When a C atom (in C4H10GaO3; bonded to 3 H and C) of the adsorbed product of the step O-GaEt2* + O3 → O-GaEt(CH2CH2-OOOH)* (earlier: GaEt3 binds at O-H and loses Et as C2H6) on low-cristobalite SiO₂ (101) facet terminated by single silanols at 4.9/nm² (adsorption density 0.61 nm⁻²) is calculated with r2SCAN ΔSCF on r2SCAN+rVV10 geometries (remark: not checked against measurements; the product may have lower forms), the BE(C 1s) − BE(C 1s of C bonded to 3 H and C in gaseous GaEt3) is -0.14 eV, the initial-state part of the C 1s shift (relative to C bonded to 3 H and C in gaseous GaEt3) is 0.41 eV and the screening part of the C 1s XPS binding-energy shift relative to C bonded to 3 H and one C in gas-phase TEGa is -0.55 eV.

When a C atom (in C5H7O2; bonded to O and 2 C; one of 2 alike) of reacted acetylacetone (enol) (split into C5H7O2 (on Al) and H (on O)) on hydroxylated α-Al2O3(1-102), with 4.1 terminal OH and 4.1 bridging OH per nm² (coverage 0.82 per nm²) is calculated with r2SCAN ΔSCF on r2SCAN+rVV10 geometries (remark: not checked against measurements; other products may be lower), the C 1s CLS relative to the C bonded to O and 2 C in gas-phase acetylacetone (Hacac), with C–O bond 1.25 Å and C–C bonds 1.43 to 1.50 Å is -0.55 eV, the initial-state part of the C 1s shift (relative to C bonded to O and 2 C in gaseous Hacac, C-O 1.25 Å, C-C 1.43 to 1.50 Å) is 0.78 eV and the final-state (screening) part of the C 1s shift (relative to C bonded to O and 2 C in gaseous Hacac, C-O 1.25 Å, C-C 1.43 to 1.50 Å) is -1.33 eV.

We ran PBEsol ΔSCF on r2SCAN+rVV10 geometries on a C atom (bonded to 3 H and N; one of 8 alike) of intact adsorbed Hf(NMe2)4 on aminated m-HfO₂(001) (3.8 μ-NH₂ nm⁻², 3.8 μ-OH nm⁻²) (adsorption density 0.95 nm⁻²) (remark: not checked against measurements; the surface is metastable, as it has a lower form; at best metastable, as a reacted form is lower) and found that its C 1s core-level shift (CLS) vs. C bonded to 3 H and N in gas-phase TDMAH, averaged over 8 such atoms is -1.47 eV.